Calculations on an O atom (neighbours In at 2.13 Å (which has 4 O), In at 2.13 Å (5 O), Zn at 2.17 Å (4 O), In at 2.27 Å (5 O); 2.28 Å from the defect) at an O vacancy (charge +2; the missing O was bonded to 3 In and 1 Ga; nearest metals In at 2.4 Å, In at 2.6 Å, Ga at 2.7 Å, In at 3.0 Å and Zn at 3.6 Å) in InGaZnO₄ in a low-density amorphous state at 4.75 g/cm³ with HSE06 ΔSCF on r²SCAN geometries (remark: not checked against measurements; a learned potential made the glass; the structure isn't a minimum in HSE06; includes a lasting rearrangement of the glass; without the cell's charged background, about 0.2 eV higher per unit of positive charge) yield a ΔBE(O 1s) relative to the O mean in the defect-free film of 0.31 eV.

With r²SCAN ΔSCF on r²SCAN+rVV10 geometries, we obtain for an O atom (in C10H12HfLaO3; bonded to Hf and La; accepting an H bond from O) of the adsorbed product of the step Hf-O-H* + LaCp3 → Hf-O-La(C5H5)2* + CpH (earlier: HfCl4 binds at O-H and loses Cl as HCl, then H2O replaces the grafted group's Cl with OH, releasing HCl (three times)) on (101) face of alpha-cristobalite SiO₂ carrying 4.9 hydroxyls per square nanometre as single silanols (adsorbate coverage of 0.61 per nm²) (remark: not checked against measurements; the product may have lower forms) a shift in O 1s core ionisation energy relative to oxygen attached to 2 H in H₂O gas of -4.39 eV, a ΔBE_initial(O 1s) vs. O bonded to 2 H in H₂O(g) of -0.55 eV and a final-state term of ΔBE(O 1s) vs. gas-phase H₂O (reference O bonded to 2 H) of -3.84 eV.